First-principles data

Within GGA-PBEsol, the (11-20) surface of PdNi7 (space group R-3m) (5.0 Å film) is found to have a mean distance to the nearest neighbour of 2.380 Å, a distance between the film's outermost nuclei of 4.237 Å and a shortest distance between two atoms of 2.344 Å. The (100) surface of monoclinic HfO2 (space group P21/c) (10.0 Å film) was studied in HSE, where its mean distance to the nearest neighbour equals 2.029 Å, its distance between the film's outermost nuclei equals 9.262 Å and its shortest distance between two atoms equals 1.948 Å. Within r²SCAN+D3(BJ), a nanosheet of monoclinic OsKOBr4 (space group No. 12) (2 layers) is found to have a mean distance to the nearest neighbour of 2.430 Å, a height between the outermost atoms of 9.867 Å and a mean spacing of the layers of 6.269 Å. Within r²SCAN, the (001) orthorhombic MoV3 surface (space group No. 63) (4.3 Å film) is found to have a mean distance to the nearest neighbour of 2.427 Å, a distance between the film's outermost nuclei of 2.140 Å and a shortest distance between two atoms of 2.393 Å. Within r²SCAN, the (010) orthorhombic WTaSi surface (space group No. 46) (9.0 Å film) is found to have a mean distance to the nearest neighbour of 2.542 Å, a distance between the film's outermost nuclei of 7.576 Å and a shortest distance between two atoms of 2.424 Å. the (11-20) trigonal BiSnCuCo surface (space group No. 156) (4.1 Å film) was studied in r²SCAN, where its mean distance to the nearest neighbour equals 2.519 Å, its distance between the film's outermost nuclei equals 2.812 Å and its shortest distance between two atoms equals 2.496 Å. Within GGA-PBEsol, a (10-10)-cut slab of Zr2ScN3 (about 11 Å thick ({211} on the underlying cubic axes), with P for the outermost N) is found to have a mean distance to the nearest neighbour of 2.232 Å, a height between the outermost atoms of 11.29 Å and a distance from a replaced site to the nearest atom of the rest of the film of 2.581 Å. Within r²SCAN, the (100) orthorhombic SnPtTe surface (space group No. 29) (9.7 Å film) is found to have a mean distance to the nearest neighbour of 2.621 Å, a distance between the film's outermost nuclei of 8.225 Å and a shortest distance between two atoms of 2.550 Å. the (110) tetragonal NbTa2TiC4 surface (space group No. 123) (11.0 Å film) was studied in r²SCAN, where its mean distance to the nearest neighbour equals 2.146 Å, its distance between the film's outermost nuclei equals 9.086 Å and its shortest distance between two atoms equals 2.075 Å. the (100) triclinic Hf3Lu4O12 surface (space group No. 2) (12.0 Å film) was studied in HSE, where its mean distance to the nearest neighbour equals 2.061 Å, its distance between the film's outermost nuclei equals 10.94 Å and its shortest distance between two atoms equals 1.917 Å. Within r²SCAN, the (11-20) rhombohedral Co2VSi3 surface (space group No. 160) (5.6 Å film) is found to have a mean distance to the nearest neighbour of 2.244 Å, a distance between the film's outermost nuclei of 3.793 Å and a shortest distance between two atoms of 2.205 Å. Within HSE, the (001) facet of monoclinic ferrous niobate (FeNb2O6) (space group No. 12) (11.9 Å film) is found to have a mean distance to the nearest neighbour of 1.849 Å, a distance between the film's outermost nuclei of 11.81 Å and a shortest distance between two atoms of 1.765 Å. the (010) orthorhombic CdCaBaAs2 surface (space group No. 36) (8.8 Å film) was studied in HSE, where its mean distance to the nearest neighbour equals 2.857 Å, its distance between the film's outermost nuclei equals 6.617 Å and its shortest distance between two atoms equals 2.632 Å. Within r²SCAN, the (010) orthorhombic RhTaP surface (space group No. 62) (3.7 Å film) is found to have a mean distance to the nearest neighbour of 2.455 Å, a distance between the film's outermost nuclei of 2.465 Å and a shortest distance between two atoms of 2.435 Å. Within HSE, the (11-20) surface of LaAgSeTe (space group R-3m) (7.1 Å film) is found to have a mean distance to the nearest neighbour of 2.827 Å, a distance between the film's outermost nuclei of 5.295 Å and a shortest distance between two atoms of 2.770 Å. the (100) orthorhombic ordered Cd0.5Zn0.5S surface (space group No. 33) (10.2 Å film) was studied in HSE, where its mean distance to the nearest neighbour equals 2.344 Å, its distance between the film's outermost nuclei equals 8.515 Å and its shortest distance between two atoms equals 2.217 Å.